DFT results

Hf3ZrO8 (P-1), electrons | r2SCAN + spin-orbit coupling | absolute Seebeck coefficient S(T = 900 K) at doping level N = 1e+18 cm⁻³: -743 μV/K | absolute Seebeck coefficient S(T = 900 K) at doping level N = 1e+19 cm⁻³: -545 μV/K | absolute Seebeck coefficient S(T = 900 K) at doping level N = 1e+20 cm⁻³: -348 μV/K | absolute Seebeck coefficient S(T = 900 K) at doping level N = 1e+21 cm⁻³: -164 μV/K
CuGaTe2 (P3m1), holes | r2SCAN + spin-orbit coupling (remark: The undoped crystal's own electrons and holes change the coefficient by 10 μV/K or more up to 10²⁰ per cm³ at 300 K, up to 10²¹ at 600 K and up to 10²¹ at 900 K, and the second set's often at heavier doping and lower temperature too. Those values, of which some even have their sign reversed, hang on the overlap, and on giving electrons and holes the same relaxation time. r2SCAN can close a real gap) | absolute Seebeck coefficient S(T = 900 K) at doping level N = 1e+18 cm⁻³: -80 μV/K | absolute Seebeck coefficient S(T = 900 K) at doping level N = 1e+19 cm⁻³: -79 μV/K | absolute Seebeck coefficient S(T = 900 K) at doping level N = 1e+20 cm⁻³: -69 μV/K | absolute Seebeck coefficient S(T = 900 K) at doping level N = 1e+21 cm⁻³: 48 μV/K
potassium hexacyanoplatinate(IV) (K2Pt(CN)6) (P-31m), hole-type charge carriers | r2SCAN + spin-orbit coupling (remark: The holes are so heavy that they may hop rather than move in bands, which the calculation assumes) | absolute Seebeck coefficient S(T = 900 K) at doping level N = 1e+18 cm⁻³: 782 μV/K | absolute Seebeck coefficient S(T = 900 K) at doping level N = 1e+19 cm⁻³: 584 μV/K | absolute Seebeck coefficient S(T = 900 K) at doping level N = 1e+20 cm⁻³: 385 μV/K | absolute Seebeck coefficient S(T = 900 K) at doping level N = 1e+21 cm⁻³: 182 μV/K
ordered Ga0.2Al0.8P (Imm2), hole-type charge carriers | HSE06 + spin-orbit coupling | absolute Seebeck coefficient S(T = 900 K) at doping level N = 1e+18 cm⁻³: 716 μV/K | absolute Seebeck coefficient S(T = 900 K) at doping level N = 1e+19 cm⁻³: 518 μV/K | absolute Seebeck coefficient S(T = 900 K) at doping level N = 1e+20 cm⁻³: 322 μV/K | absolute Seebeck coefficient S(T = 900 K) at doping level N = 1e+21 cm⁻³: 140 μV/K
BaAsF (Cmcm), hole-type charge carriers | r2SCAN + spin-orbit coupling (remark: The undoped crystal's own electrons and holes change the coefficient by 10 μV/K or more up to 10²⁰ per cm³ at 300 K, up to 10²¹ at 600 K and up to 10²¹ at 900 K, and the second set's often at heavier doping and lower temperature too. Those values, of which some even have their sign reversed, hang on the overlap, and on giving electrons and holes the same relaxation time. r2SCAN can close a real gap. HSE06 gives these bands no gap) | absolute Seebeck coefficient S(T = 900 K) at doping level N = 1e+18 cm⁻³: 1 μV/K | absolute Seebeck coefficient S(T = 900 K) at doping level N = 1e+19 cm⁻³: 1 μV/K | absolute Seebeck coefficient S(T = 900 K) at doping level N = 1e+20 cm⁻³: 1 μV/K | absolute Seebeck coefficient S(T = 900 K) at doping level N = 1e+21 cm⁻³: 0 μV/K
aluminum antimonide (AlSb) (P4_2/mnm), hole-type charge carriers | HSE06 + spin-orbit coupling | absolute Seebeck coefficient S(T = 900 K) at doping level N = 1e+18 cm⁻³: 578 μV/K | absolute Seebeck coefficient S(T = 900 K) at doping level N = 1e+19 cm⁻³: 386 μV/K | absolute Seebeck coefficient S(T = 900 K) at doping level N = 1e+20 cm⁻³: 208 μV/K | absolute Seebeck coefficient S(T = 900 K) at doping level N = 1e+21 cm⁻³: 83 μV/K
LiSmGe (lithium samarium germanide) (P-62m), hole-type charge carriers | r2SCAN + spin-orbit coupling (remark: The undoped crystal's own electrons and holes change the coefficient by 10 μV/K or more up to 10²⁰ per cm³ at 300 K, up to 10²⁰ at 600 K and up to 10²¹ at 900 K, and the second set's often at heavier doping and lower temperature too. Those values, of which some even have their sign reversed, hang on the overlap, and on giving electrons and holes the same relaxation time. r2SCAN can close a real gap. In the DFT code and without spin-orbit coupling, HSE06 gives these bands no gap) | absolute Seebeck coefficient S(T = 900 K) at doping level N = 1e+18 cm⁻³: -33 μV/K | absolute Seebeck coefficient S(T = 900 K) at doping level N = 1e+19 cm⁻³: -30 μV/K | absolute Seebeck coefficient S(T = 900 K) at doping level N = 1e+20 cm⁻³: 7 μV/K | absolute Seebeck coefficient S(T = 900 K) at doping level N = 1e+21 cm⁻³: 117 μV/K
tungstic oxide (WO3) (P-42_1m), n-type carriers | r2SCAN + spin-orbit coupling | absolute Seebeck coefficient S(T = 900 K) at doping level N = 1e+18 cm⁻³: -631 μV/K | absolute Seebeck coefficient S(T = 900 K) at doping level N = 1e+19 cm⁻³: -433 μV/K | absolute Seebeck coefficient S(T = 900 K) at doping level N = 1e+20 cm⁻³: -237 μV/K | absolute Seebeck coefficient S(T = 900 K) at doping level N = 1e+21 cm⁻³: -68 μV/K
hexagonal titanium diboride, hole-type charge carriers | r2SCAN + spin-orbit coupling (remark: The undoped crystal's own electrons and holes change the coefficient by 10 μV/K or more up to 10²¹ per cm³ at 300 K, up to 10²¹ at 600 K and up to 10²¹ at 900 K, and the second set's often at heavier doping and lower temperature too. Those values, of which some even have their sign reversed, hang on the overlap, and on giving electrons and holes the same relaxation time. r2SCAN can close a real gap) | absolute Seebeck coefficient S(T = 900 K) at doping level N = 1e+18 cm⁻³: -46 μV/K | absolute Seebeck coefficient S(T = 900 K) at doping level N = 1e+19 cm⁻³: -46 μV/K | absolute Seebeck coefficient S(T = 900 K) at doping level N = 1e+20 cm⁻³: -46 μV/K | absolute Seebeck coefficient S(T = 900 K) at doping level N = 1e+21 cm⁻³: -40 μV/K
potassium niobium oxide (KNbO3) (Amm2), hole-type charge carriers | r2SCAN + spin-orbit coupling | absolute Seebeck coefficient S(T = 900 K) at doping level N = 1e+18 cm⁻³: 835 μV/K | absolute Seebeck coefficient S(T = 900 K) at doping level N = 1e+19 cm⁻³: 637 μV/K | absolute Seebeck coefficient S(T = 900 K) at doping level N = 1e+20 cm⁻³: 439 μV/K | absolute Seebeck coefficient S(T = 900 K) at doping level N = 1e+21 cm⁻³: 243 μV/K
CuAlBr4 (P-42c), holes | r2SCAN + spin-orbit coupling (remark: The holes are so heavy that they may hop rather than move in bands, which the calculation assumes) | absolute Seebeck coefficient S(T = 900 K) at doping level N = 1e+18 cm⁻³: 862 μV/K | absolute Seebeck coefficient S(T = 900 K) at doping level N = 1e+19 cm⁻³: 663 μV/K | absolute Seebeck coefficient S(T = 900 K) at doping level N = 1e+20 cm⁻³: 465 μV/K | absolute Seebeck coefficient S(T = 900 K) at doping level N = 1e+21 cm⁻³: 269 μV/K
ordered Ba0.5Sr0.5TiO3 (P4/mmm), n-type carriers | r2SCAN + spin-orbit coupling | absolute Seebeck coefficient S(T = 900 K) at doping level N = 1e+18 cm⁻³: -761 μV/K | absolute Seebeck coefficient S(T = 900 K) at doping level N = 1e+19 cm⁻³: -563 μV/K | absolute Seebeck coefficient S(T = 900 K) at doping level N = 1e+20 cm⁻³: -366 μV/K | absolute Seebeck coefficient S(T = 900 K) at doping level N = 1e+21 cm⁻³: -176 μV/K
In3ZnAsTe4 (P1), hole-type charge carriers | r2SCAN + spin-orbit coupling (remark: The undoped crystal's own electrons and holes change the coefficient by 10 μV/K or more up to 10¹⁸ per cm³ at 900 K, and the second set's often at heavier doping and lower temperature too. Those values hang on the gap, and on giving electrons and holes the same relaxation time. r2SCAN usually makes a gap too narrow. HSE06 gives these bands a gap of 1.20 eV) | absolute Seebeck coefficient S(T = 900 K) at doping level N = 1e+18 cm⁻³: 594 μV/K | absolute Seebeck coefficient S(T = 900 K) at doping level N = 1e+19 cm⁻³: 418 μV/K | absolute Seebeck coefficient S(T = 900 K) at doping level N = 1e+20 cm⁻³: 229 μV/K | absolute Seebeck coefficient S(T = 900 K) at doping level N = 1e+21 cm⁻³: 83 μV/K
LiBaZr2F11 (lithium barium zirconium fluoride) (I4/m), n-type carriers | r2SCAN + spin-orbit coupling (remark: The electrons are so heavy that they may hop rather than move in bands, which the calculation assumes) | absolute Seebeck coefficient S(T = 900 K) at doping level N = 1e+18 cm⁻³: -891 μV/K | absolute Seebeck coefficient S(T = 900 K) at doping level N = 1e+19 cm⁻³: -692 μV/K | absolute Seebeck coefficient S(T = 900 K) at doping level N = 1e+20 cm⁻³: -494 μV/K | absolute Seebeck coefficient S(T = 900 K) at doping level N = 1e+21 cm⁻³: -298 μV/K
Sr2ZnF6 (strontium zinc fluoride) (Cmce), n-type carriers | HSE06 + spin-orbit coupling | absolute Seebeck coefficient S(T = 900 K) at doping level N = 1e+18 cm⁻³: -574 μV/K | absolute Seebeck coefficient S(T = 900 K) at doping level N = 1e+19 cm⁻³: -376 μV/K | absolute Seebeck coefficient S(T = 900 K) at doping level N = 1e+20 cm⁻³: -189 μV/K | absolute Seebeck coefficient S(T = 900 K) at doping level N = 1e+21 cm⁻³: -56 μV/K
Ag2GeTe2S (Cmc21), holes | r2SCAN + spin-orbit coupling (remark: The undoped crystal's own electrons and holes change the coefficient by 10 μV/K or more up to 10¹⁸ per cm³ at 300 K, up to 10¹⁹ at 600 K and up to 10²⁰ at 900 K, and the second set's often at heavier doping and lower temperature too. Those values, of which some even have their sign reversed, hang on the gap, and on giving electrons and holes the same relaxation time. r2SCAN usually makes a gap too narrow. HSE06 gives these bands a gap of 0.62 eV) | absolute Seebeck coefficient S(T = 900 K) at doping level N = 1e+18 cm⁻³: -50 μV/K | absolute Seebeck coefficient S(T = 900 K) at doping level N = 1e+19 cm⁻³: 3 μV/K | absolute Seebeck coefficient S(T = 900 K) at doping level N = 1e+20 cm⁻³: 236 μV/K | absolute Seebeck coefficient S(T = 900 K) at doping level N = 1e+21 cm⁻³: 123 μV/K
As2P (C2/m), n-type carriers | r2SCAN + spin-orbit coupling (remark: The undoped crystal's own electrons and holes change the coefficient by 10 μV/K or more up to 10¹⁸ per cm³ at 900 K, and the second set's often at heavier doping and lower temperature too. Those values hang on the gap, and on giving electrons and holes the same relaxation time. r2SCAN usually makes a gap too narrow. HSE06 gives these bands a gap of 1.47 eV) | absolute Seebeck coefficient S(T = 900 K) at doping level N = 1e+18 cm⁻³: -656 μV/K | absolute Seebeck coefficient S(T = 900 K) at doping level N = 1e+19 cm⁻³: -474 μV/K | absolute Seebeck coefficient S(T = 900 K) at doping level N = 1e+20 cm⁻³: -281 μV/K | absolute Seebeck coefficient S(T = 900 K) at doping level N = 1e+21 cm⁻³: -117 μV/K
AgCd2InSe4 (silver cadmium indium selenide) (I-42m), hole-type charge carriers | HSE06 + spin-orbit coupling | absolute Seebeck coefficient S(T = 900 K) at doping level N = 1e+18 cm⁻³: 671 μV/K | absolute Seebeck coefficient S(T = 900 K) at doping level N = 1e+19 cm⁻³: 478 μV/K | absolute Seebeck coefficient S(T = 900 K) at doping level N = 1e+20 cm⁻³: 287 μV/K | absolute Seebeck coefficient S(T = 900 K) at doping level N = 1e+21 cm⁻³: 131 μV/K
BaCa2As2O8 (R-3), hole-type charge carriers | HSE06 + spin-orbit coupling (remark: The holes are so heavy that they may hop rather than move in bands, which the calculation assumes) | absolute Seebeck coefficient S(T = 900 K) at doping level N = 1e+18 cm⁻³: 900 μV/K | absolute Seebeck coefficient S(T = 900 K) at doping level N = 1e+19 cm⁻³: 702 μV/K | absolute Seebeck coefficient S(T = 900 K) at doping level N = 1e+20 cm⁻³: 503 μV/K | absolute Seebeck coefficient S(T = 900 K) at doping level N = 1e+21 cm⁻³: 305 μV/K
silver tantalate (AgTaO3) (R-3c), n-type carriers | HSE06 + spin-orbit coupling | absolute Seebeck coefficient S(T = 900 K) at doping level N = 1e+18 cm⁻³: -734 μV/K | absolute Seebeck coefficient S(T = 900 K) at doping level N = 1e+19 cm⁻³: -535 μV/K | absolute Seebeck coefficient S(T = 900 K) at doping level N = 1e+20 cm⁻³: -338 μV/K | absolute Seebeck coefficient S(T = 900 K) at doping level N = 1e+21 cm⁻³: -149 μV/K
Y3ScO6 (yttrium scandium oxide) (R-3), n-type carriers | r2SCAN + spin-orbit coupling | absolute Seebeck coefficient S(T = 900 K) at doping level N = 1e+18 cm⁻³: -706 μV/K | absolute Seebeck coefficient S(T = 900 K) at doping level N = 1e+19 cm⁻³: -509 μV/K | absolute Seebeck coefficient S(T = 900 K) at doping level N = 1e+20 cm⁻³: -321 μV/K | absolute Seebeck coefficient S(T = 900 K) at doping level N = 1e+21 cm⁻³: -174 μV/K
silver(I) telluride (Ag2Te) (P2_12_12_1), n-type carriers | r2SCAN + spin-orbit coupling (remark: The undoped crystal's own electrons and holes change the coefficient by 10 μV/K or more up to 10¹⁹ per cm³ at 300 K, up to 10¹⁹ at 600 K and up to 10²⁰ at 900 K, and the second set's often at heavier doping and lower temperature too. Those values, of which some even have their sign reversed, hang on the overlap, and on giving electrons and holes the same relaxation time. r2SCAN can close a real gap. HSE06 gives these bands no gap) | absolute Seebeck coefficient S(T = 900 K) at doping level N = 1e+18 cm⁻³: -13 μV/K | absolute Seebeck coefficient S(T = 900 K) at doping level N = 1e+19 cm⁻³: -22 μV/K | absolute Seebeck coefficient S(T = 900 K) at doping level N = 1e+20 cm⁻³: -74 μV/K
RbCO2N5 (Cc), hole-type charge carriers | r2SCAN + spin-orbit coupling (remark: The holes are so heavy that they may hop rather than move in bands, which the calculation assumes) | absolute Seebeck coefficient S(T = 900 K) at doping level N = 1e+18 cm⁻³: 916 μV/K | absolute Seebeck coefficient S(T = 900 K) at doping level N = 1e+19 cm⁻³: 718 μV/K | absolute Seebeck coefficient S(T = 900 K) at doping level N = 1e+20 cm⁻³: 519 μV/K | absolute Seebeck coefficient S(T = 900 K) at doping level N = 1e+21 cm⁻³: 322 μV/K
Bi3Ba4SbO12 (C2/m), hole-type charge carriers | HSE06 + spin-orbit coupling | absolute Seebeck coefficient S(T = 900 K) at doping level N = 1e+18 cm⁻³: 714 μV/K | absolute Seebeck coefficient S(T = 900 K) at doping level N = 1e+19 cm⁻³: 518 μV/K | absolute Seebeck coefficient S(T = 900 K) at doping level N = 1e+20 cm⁻³: 320 μV/K | absolute Seebeck coefficient S(T = 900 K) at doping level N = 1e+21 cm⁻³: 123 μV/K